When FeAsO4 (ferric arsenate) in C2, #5 (lattice parameters set to FePO4 values) is calculated with hybrid DFT (HSE06), the computed band gap is 4.39 eV. We ran SevenNet-0 (machine-learned potential) on KAgF2 in Pmma, #51 and found that its formation energy is -1.81 eV/atom.